First-principles data

Calculations on SrCePd2Sb2 (P-3m1, #164) with r2SCAN+rVV10 yield a volume of 25.5 Å³/atom.